{"compound": "gaseous Fe(PF3)4", "method": "PBE0-D3(BJ)", "shortest Fe-P bond length (center to ligand) [Å]": 2.110, "max. Fe-P bond length (central atom to ligand) [Å]": 2.146, "IAO net atomic charge on the central iron atom [e]": 0.08, "net atomic charge of the central iron atom by Bader partitioning [e]": 0.26}